Computed values

compound	space group	case	theory	remark	result
model SiOCH: methylated a-SiO2, 2.8 Si-CH3 nm⁻², 1.4 OH nm⁻²	-	reaction O-H* + SiCl4 → O-SiCl3* + HCl, cell footprint 1.45 nm², gas pressure set to 10 Pa	transition-state theory on HSE06-D3(BJ)//r²SCAN+rVV10	not checked against measurements; one patch of a glass that a learned potential made; the slab may have a lower form	Ea for desorption of the gaseous product (Arrhenius, 250 °C) 0.19 eV; log10(k_des/s⁻¹) of the gaseous product at 250 °C 11.9
gaseous Si(NH3)⁺	-	doublet, cation of: amminesilicon	ωB97X-D3(BJ)	-	r(Si-N) 1.990 Å
adsorbate-free (111) surface of CoSi2 whose outermost trilayer is Si-Co-Si	-	HfCl4 adsorbed, 1.10 nm² of surface per supercell	r²SCAN+rVV10	-	change in the cell's dipole moment on adsorption (positive if its positive end points outward) -0.09 e Å; ΔWF upon adsorption 0.12 eV; zero-point correction to the adsorption energy, ΔE_ZPE 0.03 eV; adsorption entropy ΔS_ads at 250 °C and 1 bar, harmonic approximation -174 J/(mol K)
bare (111)-oriented iridium surface	-	C atom (bonded to H and 2 C, and to Ir of the surface; C-C 1.50 to 1.52 Å, C-surface Ir 2.10 Å; one of 2 alike) of intact adsorbed RuCp2, coverage 0.98 × 10¹⁴ cm⁻²	r²SCAN ΔSCF on r²SCAN+rVV10 geometries	its lab check passed, but had no case like this; partly dissociated, with a bond stretched by over 18%; at best metastable, as a reacted form is lower	C 1s core-level binding energy (CLBE, Fermi-level reference, aligned to one measured peak) 283.56 eV
amorphous ternary oxide containing indium and zinc in a mole ratio of 5 to 1	-	Zn atom (neighbours O at 1.94, 1.98 and 2.05 Å; H at 1.73 Å; nearest metal Zn at 3.07 Å; 1.73 Å from the defect) at an O vacancy holding two H (charge +2; as one H on metal and a hydroxyl; the missing O was bonded to 4 In and 1 Zn; nearest metals Zn at 2.0 Å, In at 2.3 Å, In at 2.6 Å, In at 2.7 Å and In at 2.8 Å)	r2SCAN	such values missed their lab check; a learned potential made the glass	QCC C_Q for Zn-67 22.0 MHz; quadrupolar asymmetry parameter ηQ 0.28
MgO	-	interstitial hydrogen (H_{i}) diffusion, path: the lowest for long-range travel, charge +1	r2SCAN	a rival form or path lies close; not checked against measurements	migration volume (positive if pressure raises the barrier) -0.5 Å³; strain derivative of the migration barrier for biaxial strain in the (001) plane (tensile positive), minimum over orientations -24 meV/%; highest slope of migration energy vs. tensile biaxial strain in the (001) plane among hop orientations 22 meV/%; (∂Em/∂ε)_min over orientations, uniaxial stress along [110], tension positive -83 meV/%; max. dE_m/dε over orientations (uniaxial stress ∥ [110], tensile ε > 0) 61 meV/%
Ru at the Σ5 (310)[001] symmetric tilt grain boundary in fcc Cu	-	one solute atom per 0.81 nm²	PBEsol	the same calculation in r2SCAN missed its lab check	impurity segregation energy from substitutional solution in bulk copper, energetically most favourable site (negative if bound) -0.24 eV
Ta2C	P-3m1, #164	interstitial hydrogen (H_{i}) diffusion, tunneling neglected, along the fastest diffusion direction, which lies in the (001) plane	PBEsol + harmonic transition-state theory on rescaled r²SCAN geometries and vibrations	not checked against measurements	log10 of the diffusion coefficient in m²/s at 100 °C -12.7; log10 of the diffusion coefficient in m²/s at 400 °C -9.8; log10 of the diffusion coefficient in m²/s at 800 °C -8.5; activation energy for diffusion from the Arrhenius slope at 400 °C 0.47 eV; base-10 logarithm of the Arrhenius prefactor for diffusion in m²/s at 400 °C -6.3
amorphous InGaZnO4 of low density (5.24 g/cm³)	-	Zn atom (bonded to 3 O; to 4 O without the defect; 2.53 Å from the defect) at an O vacancy (charge +2; the missing O was bonded to 1 In and 3 Zn; nearest metals In at 2.2 Å, Zn at 2.3 Å, Zn at 2.4 Å, Zn at 2.5 Å and Ga at 3.6 Å)	r2SCAN	not checked against measurements; a learned potential made the glass; includes a lasting rearrangement of the glass; without the cell's charged background, about 0.2 eV higher per unit of positive charge; with the core hole its sign may differ	initial-state ΔBE(Zn 1s) vs. the Zn mean in the defect-free film 0.44 eV; initial-state Zn 1s core-level shift (CLS) from the same atom's binding energy in the pristine structure 0.82 eV
O_i at the fcc Rh asymmetric Σ75 (3 -4 0)/(2 -11 10) GB (52.2° misorientation)	-	MLIP stability rank 20/164 (rank 1 most stable), solute coverage 0.92 atoms/nm²	PBEsol + Landauer transport	the same calculation in r2SCAN missed its lab check on pure metals' clean boundaries; the solute changed the boundary's structure	segregation-induced change in GB specific resistance 0.002 fΩ m²; ASR (area-specific resistance) 0.425 fΩ m²; mean probability of electron backscattering into the (3 -4 0) grain for incidence from that grain 49.9 %; mean probability of electron backscattering into the (2 -11 10) grain for incidence from that grain 49.3 %; conductance per area from the Landauer formula 1.166 ×10¹⁵ S/m²
[Co(NH3)2(H2O)4]^3+ + NH3 <=> [Co(NH3)3(H2O)3]^3+ + H2O (aqueous)	-	-	r²SCAN-D4/SMD//B3LYP-D4 with no outer waters	the same calculation in ωB97M-V/SMD missed its lab check; the method's mean absolute error on like measurements is 8.8 log units; a species may have a lower form	log K for binding at 25 °C 12.1
bare Al(111)	-	C atom (bonded to 3 H and C) of intact adsorbed acetic acid, coverage 0.91 per nm²	r²SCAN ΔSCF on r²SCAN+rVV10 geometries	its lab check passed, but had no case like this	C 1s core-level binding energy (CLBE, Fermi-level reference, aligned to one measured peak) 285.11 eV